Task: estimate the DD-PBE0 on HSE06 geometries result for a Pt–Ga defect pair (Pt_Si–Ga_Si) in diamond cubic Si (charge 0, spin 1/2, about Cs symmetry, nucleus: Pt with 3 Si at 2.33 to 2.35 Å and 1 Ga at 2.50 Å, part of the defect and with the most spin) (remark: transition-metal guests' couplings missed their lab check; the orbital term is left out, and may be large).
Answer: b(¹⁹⁵Pt) (A_∥ = a_iso + 2b) 243 MHz

Task: estimate the PBEsol on HSE06 geometries result for substitutional Pt on the Al site in α-Al2O3 (charge -2, spin 1/2, about C1 symmetry, nucleus: Pt with 3 O at 2.01 to 2.12 Å, part of the defect and with the most spin) (remark: transition-metal guests' couplings missed their lab check; this charge is never the stable one; the orbital term is left out, and may be large).
Answer: b(¹⁹⁵Pt) (A_∥ = a_iso + 2b) -267 MHz

Task: estimate the DD-PBE0 on HSE06 geometries result for interstitial Pt in 4H-SiC in P63mc (4H polytype, charge +1, spin 1/2, about C1 symmetry, nucleus: Pt with 3 C at 1.93 to 2.18 Å and 4 Si at 2.14 to 2.53 Å, part of the defect, 1.93 Å from the atom with the most spin) (remark: transition-metal guests' couplings missed their lab check; the orbital term is left out, and may be large).
Answer: b(¹⁹⁵Pt) (A_∥ = a_iso + 2b) -89.5 MHz